DFT results

crystal	method	remark	formation energy [eV per atom]	observed
B1 InAs	HSE06	doubtful: it includes the strain energy of another functional's geometry	-0.09	InAs (F-43m): formation enthalpy -58.6 kJ/mol (298 K)